DFT results

1. Cu3Au-type MgPt3, (311) surface, 10.6 Å film: r2SCAN electronic DOS in a window of about ±0.2 eV centered on the Fermi energy 0.762 states/eV per atom
2. InMg5Pt6 (Immm, No. 71), (001) surface, 6.3 Å film: LDA electronic DOS in a window of about ±0.2 eV centered on the Fermi energy 0.374 states/eV per atom
3. AgCuSn (I4/mmm, No. 139), (100) surface, 8.2 Å film: BEEF-vdW (remark: doubtful: the cells may differ in a second way, such as a distortion that only some of them made, so their differences needn't come from the stated change) electronic DOS in a window of about ±0.2 eV centered on the Fermi energy 0.381 states/eV per atom
4. Ti5In4, (110) film, about 7 Å thick: rev-vdW-DF2 electronic DOS in a window of about ±0.2 eV centered on the Fermi energy 1.371 states/eV per atom
5. NbPtSi (Pnma, No. 62), (010) surface, 9.5 Å film: r2SCAN+SOC electronic DOS in a window of about ±0.2 eV centered on the Fermi energy 0.653 states/eV per atom
6. CuGe2SrZn, (100) surface slab, about 9 Å thick (on the ordered crystal's own axes), with In for the outermost Zn: HSE06 electronic DOS in a window of about ±0.2 eV centered on the Fermi energy 0.336 states/eV per atom
7. Al5Ni (P-3m1, No. 164), (10-10) surface, 9.8 Å film: PBEsol electronic DOS in a window of about ±0.2 eV centered on the Fermi energy 0.463 states/eV per atom
8. SeTeY2 (P63/mmc, No. 194), (11-20) surface, 8.2 Å film: PBEsol electronic DOS in a window of about ±0.2 eV centered on the Fermi energy 0.746 states/eV per atom